DFT results

Within MACE-MPA-0 (machine-learned potential), bromine substituting for sulfur (site 5 of 5) in ordered Cd0.5Zn0.5S0.625Te0.375 (P3m1, trigonal) (1/15 substitution) is found to have a substitution energy of -0.2 eV.

The (11-20) surface of CoPt2Ni3 (P3m1) (3.9 Å film) was studied in DFT-HSE06 (remark: doubtful: it includes the strain energy of another functional's geometry), where its surface energy equals 1.9 J/m2.

The (010) surface of Au8Ag3Al2 (Cmmm) (14.9 Å film) was studied in HSE12 (remark: doubtful), where its density of states within about 0.2 eV of the Fermi level equals 0.182 states/eV per atom.

Indium substituting for silicon in SiWO5 (C2/c, monoclinic) (1/4 substitution) was studied in DFT-PBEsol, where its lattice constant a equals 7.612 Å, its lattice constant b equals 7.595 Å, its lattice constant c equals 7.384 Å, its mean distance from the doped site to its 4 nearest neighbours equals 2.005 Å and its change in volume per atom equals 3.587 %.